Computed values

clean m-ZrO2(-111), surface Zr atom (bonded to 6 O, and to Si of the adsorbate; 0.9 Å below the adsorbate-free surface's top heavy atom) beside reacted Si2H6 (split into SiH3 (on O) and SiH3 (on Zr)), adsorbed at an areal density of 0.75/nm²; PBEsol ΔSCF on r2SCAN+rVV10 geometries (remark: its lab check passed, but had no case like this; other products may be lower; less sure for a transition metal in a compound); binding energy offset of the zirconium 3d5/2 photoemission peak from the substrate's own peak: -0.36 eV